We ran DFT (r2SCAN) on P substituting for O in monoclinic hafnium dioxide (P2$_{1}$/c) (O site with 4 Hf ligands, mean bond length 2.20 Å, net spin moment 0 μB when the charge is +5 and 1 μB when it is +4, metastable geometry at charge +5) (remark: it has rearranged away from the named sites; one charge is never the lowest (negative U); an unsure charge correction; one vibration describes it poorly; such barriers missed their lab check, and real ones can be far lower) and found that its classical barrier for electron capture at charge state +5 (configuration-coordinate diagram) is 0.56 eV and its Marcus barrier for electron capture in charge state +5 is 0.18 eV.

We ran r2SCAN+rVV10 on ZrO$_{2}$ in the tetragonal P42/nmc phase with 9.38% yttrium and 9.38% vanadium substitution on the cation sublattice (fully relaxed, single Zr$_{26}$Y$_{3}$V$_{3}$O$_{64}$ SQS) and found that its mean BEC of Y is 4.08 e, its mean BEC of Zr is 5.48 e, its mean BEC of V is 4.94 e and its mean BEC of O is -2.65 e.

We ran DFT (r2SCAN) on P substituting for Si at the (211) twin boundary in C11b WSi$_{2}$ (area per solute atom of 0.85 nm²) (remark: not checked against measurements) and found that its change in ideal work of separation per segregant atom, Rice-Wang thermodynamic model, segregant at its most favourable site on either fracture surface (negative if embrittling) is -0.82 eV, its ΔW$_{sep}$ (solute at its lowest-energy fracture-surface site) is -0.15 J/m² and its free-surface segregation energy ΔE$_{seg}$^FS in WSi$_{2}$, relative to the solute on a substitutional bulk site, for the most stable site on either fracture surface (negative = segregation favored) is -1.38 eV.

When the Sb-C pair (Sb$_\text{Si}$–C$_\text{i}$) in c-silicon (charge +2, spin 1/2, about Cs symmetry, nucleus: Si with 4 Si at 2.29 to 2.36 Å, 3.39 Å from the atom with the most spin, mean of 2 alike) is calculated with PBEsol on HSE06 geometries (remark: another electronic state than HSE06's; the isotropic part lacks core polarization), the isotropic HFCC of ²⁹Si is -18.1 MHz and the A$_{dip}$(²⁹Si) (A∥ = A$_{iso}$ + 2A_dip) is -1.12 MHz.